Computed values

When the cleavage of the Si-P bond of SiF3-PH2 by water in aqueous solution, with phosphorus-doped silicon represented by this cluster (3 further explicit waters, in pure water, associative path) is calculated with B3LYP-D4/C-PCM (remark: this method missed its lab check), the Gibbs energy rise at 25 °C (between the two points that set ωB97M-V's barrier) is 34.8 kJ/mol.